Computed values

Within MS-PBEl, Cd2PtAg (space group Pmmm, orthorhombic) is found to have a volume per atom of 17.7 A^3/atom.